DFT results

V_O defect in the interface region of a-La₂O₃ on a-SiO₂, d = 5.8 Å from interface 2 into a-La₂O₃, local coordination 3 × La
functional: HSE06
remark: one site in one model; the glass itself may hold the carrier; a lower structure may be missing; this method missed its lab check
transition level above valence band of amorphous La2O3 (+2/+1): 3.90 eV
transition level below conduction band of amorphous La2O3 (+2/+1): 0.82 eV
transition level above valence band of amorphous SiO2 (+2/+1): 5.96 eV
transition level below conduction band of amorphous SiO2 (+2/+1): 1.51 eV